Simulation summary

non-crystalline SiO2 with 4.1 surface OH groups per square nanometer, reaction O-H* + HfI4 → O-HfI3* + HI, 1.45 nm² cell, gas at 10 Pa by transition-state theory on HSE06-D3(BJ)//r²SCAN+rVV10 (remark: r2SCAN+rVV10 missed its lab check on sticking probabilities; one patch of a glass that a learned potential made; the adsorbed and transition states count from slightly different forms of the surface; the slab has a lower form) -> activation energy of the reaction from the adsorbed state, from the local Arrhenius slope at 250 °C 0.57 eV, decadic logarithm of the rate coefficient in s⁻¹ for reaction out of the adsorbed state at 250 °C 8.2
OH- and NH-terminated β-Si3N4(0001) (6.0 OH/nm², 6.0 NH/nm²), reaction OH* + aniline → NHPh* + H2O, 1.50 nm² cell, gas at 10 Pa by transition-state theory on HSE06-D3(BJ)//r²SCAN+rVV10 (remark: r2SCAN+rVV10 missed its lab check on sticking probabilities; the slab has a lower form) -> activation energy of the reaction from the adsorbed state, from the local Arrhenius slope at 250 °C 2.58 eV, decadic logarithm of the rate coefficient in s⁻¹ for reaction out of the adsorbed state at 250 °C -13.2, common logarithm of the rate coefficient for the reverse process (per second) at 250 °C -3.5, decadic logarithm of the reaction probability per incident molecule at 250 °C -23.4
non-crystalline Al2O3 with 7.2 surface OH groups per square nanometer, reaction O-H* + MoOCl4 → O-MoOCl3* + HCl at a full inhibitor layer of aniline (bound by aniline + OH* → C6H6N* + H2O; 4.5 per nm²), 1.11 nm² cell, gas at 10 Pa by transition-state theory on optB88-vdW//r²SCAN+rVV10 (remark: not checked against measurements; from a constrained structure, not a true saddle; one patch of a glass that a learned potential made; the adsorbed precursor is ionized, so this holds only at about one per cell; the slab has a lower form; with estimated vibrations) -> activation energy of the reaction from the adsorbed state, from the local Arrhenius slope at 400 °C 3.29 eV, decadic logarithm of the rate coefficient in s⁻¹ for reaction out of the adsorbed state at 400 °C -12.7
clean (110) surface of tungsten, reaction Hf(NMe2)4 → C8H23HfN4* + H* (by C-H scission; Hf(NMe2)4 = tetrakis(dimethylamido)hafnium) at a full inhibitor layer of trimethylamine (bound by NMe3 → C3H8N* + ½ H2; 3.4 per nm²), 1.48 nm² cell, gas at 10 Pa by transition-state theory on rev-vdW-DF2//r²SCAN+rVV10 (remark: not checked against measurements; an unconfirmed saddle; the inhibitors move aside, over an unknown barrier; with estimated vibrations) -> activation energy of the reaction from the adsorbed state, from the local Arrhenius slope at 250 °C 0.88 eV, decadic logarithm of the rate coefficient in s⁻¹ for reaction out of the adsorbed state at 250 °C 0.0, common logarithm of the rate coefficient for the reverse process (per second) at 250 °C 12.3, decadic logarithm of the reaction probability per incident molecule at 250 °C -14.4
clean (0001) surface of ruthenium, reaction Ru(tmm)(CO)3 → C7H5O3Ru* + H* (by C-H scission; Ru(tmm)(CO)3 = tricarbonyl(trimethylenemethane)ruthenium) at a full inhibitor layer of butylphosphonic acid (bound by BuPO3H2 → PC4H10O3* + ½ H2; 5.7 per nm²), less one molecule per cell,, 1.57 nm² cell, gas at 10 Pa by transition-state theory on optB88-vdW//r²SCAN+rVV10 (remark: not checked against measurements; from a constrained structure, not a true saddle; the reference layer relaxed to a lower form; the top may be a constrained point on the way into the layer; with estimated vibrations) -> activation energy of the reaction from the adsorbed state, from the local Arrhenius slope at 250 °C 2.20 eV, decadic logarithm of the rate coefficient in s⁻¹ for reaction out of the adsorbed state at 250 °C -8.7, common logarithm of the rate coefficient for the reverse process (per second) at 250 °C 5.8, decadic logarithm of the reaction probability per incident molecule at 250 °C -21.4
TiN(100) (clean surface), reaction RuCp2 → C10H9Ru* + H* (by C-H scission, on the surface's metal atoms; RuCp2 = bis(cyclopentadienyl)ruthenium), 1.16 nm² cell, gas at 10 Pa by transition-state theory on rev-vdW-DF2//r²SCAN+rVV10 (remark: this method missed its lab check on sticking probabilities) -> activation energy of the reaction from the adsorbed state, from the local Arrhenius slope at 250 °C 1.29 eV, decadic logarithm of the rate coefficient in s⁻¹ for reaction out of the adsorbed state at 250 °C 0.0, decadic logarithm of the reaction probability per incident molecule at 250 °C -11.1
non-crystalline HfO2 with 6.7 surface OH groups per square nanometer, reaction Hf(NEtMe)4 → HfC12H32N4(H)* (in which the surface's O-H bond parts, with what it took from the surface in brackets; Hf(NEtMe)4 = tetrakis(ethylmethylamido)hafnium) at a full inhibitor layer of acetic acid (bound by AcOH + OH* → C2H3O2* + H2O; 6.7 per nm²), less one molecule per cell,, 1.19 nm² cell, gas at 10 Pa by transition-state theory on rev-vdW-DF2//r²SCAN+rVV10 (remark: not checked against measurements; crowded by its periodic images; one patch of a glass that a learned potential made; with estimated vibrations) -> activation energy of the reaction from the adsorbed state, from the local Arrhenius slope at 250 °C 0.92 eV, decadic logarithm of the rate coefficient in s⁻¹ for reaction out of the adsorbed state at 250 °C 4.2, lg(r_f / s⁻¹) per site, reverse reaction excluded, T = 250 °C -9.6